{"formula": "Rh3Tl2S2", "sg": "R-3m", "xc": "PBEsol+SOC", "phonon energy below which half of the resistivity at 77 K lies [meV]": 9.7}
{"formula": "PdSb2", "sg": "Pa-3", "xc": "r2SCAN", "phonon energy below which half of the resistivity at 77 K lies [meV]": 11}